crystal	symmetry	theory	⟨d⟩ from the Sr site to its 10 NNs [Å]
Zn2SrRb2S4	C2/m	PBEsol	3.148